the surface reaction RhI$_{2}$* → RhI* + I* on the Si-terminated MnP-type RhSi(011) surface (axes b < a < c) was studied in r²SCAN+rVV10//rev-vdW-DF2 (remark: this method puts whole depositions too far uphill), where its reaction energy (each species adsorbed separately) equals 0.34 eV.
The reaction [C4H9O3P]H* + Hf(NMe2)4 → [C4H9O3P]Hf(NMe2)3* + HNMe2 (Hf(NMe2)4 = tetrakis(dimethylamido)hafnium) at a full inhibitor layer of butylphosphonic acid (bound by BuPO3H2 + OH* → PC4H10O3* + H2O; 4.7 per nm²) on amorphous Ta2O5 with 4.7 OH per nm² (1.27 nm² cell) was studied in optB88-vdW//r²SCAN+rVV10 (remark: not checked against measurements; one patch of a glass that a learned potential made; the slab has a lower form), where its reaction energy (from the separated reactants to the adsorbed products) equals 0.13 eV.